First-principles data

Compound  Space group  System  Theory  Remark  Magnetic moment per atom [μB per atom]
Mn2LaBaS5  P4/mmm, #123  biaxially strained by -0.75% in the (001) plane  PBEsol  -  0.93
MnScGe  I4/mmm, #139  -  r2SCAN  -  1.31
MnNiCa3O6  R-3c, #167  -  TASK  not the ground state  0.45
RuCo4Cu3  Cm, #8  -  HSE06  -  1.11
Ni6PdFe  P4/mmm, #123  -  PBEsol+SOC  -  0.83
Co2Ta  Fd-3m, #227  biaxially strained by +1.5% in the (001) plane  AM05  -  0.21
WRh2MnO8  Cmmm, #65  biaxially strained by -3.6% in the (100) plane  PBEsol  -  0.21
Cr2Ti2HfN5  R3m, #160  -  optB86b-vdW  -  0.52